{"compound": "one excess H₂O, molecular or hydrolysed into two hydroxyls, in a-GaZnO (Ga:Zn = 1:2)", "system": "averaged over sites lining the voids", "method": "DD-PBE0", "remark": "a learned potential made the glass; not checked against measurements, and a related check on crystals missed", "energy change on splitting the molecule into two hydroxyl groups [eV]": -0.47}